DFT results

Crystal & Space group & System & Method & Remark & Result \\
\hline
tetragonal GeO2 & - & silver-for-germanium substitution (Ag_{Ge}), charge -1, S = 1, approximately D2h symmetry & PBEsol on HSE06 geometries & - & net unpaired spin on all silver atoms combined 0.84 electrons; net unpaired spin on all germanium atoms combined 0.03 electrons; net unpaired spin on all oxygen atoms combined 1.12 electrons \\
monoclinic ZrO2 & P21/c & Ag on Zr's site, charge 0, spin 1/2, about C1 symmetry & DD-PBE0 on HSE06 geometries & a lower, rearranged state exists & net unpaired spin on all silver atoms combined 0.00 electrons; net unpaired spin on all oxygen atoms combined 1.03 electrons; net unpaired spin on all zirconium atoms combined -0.03 electrons \\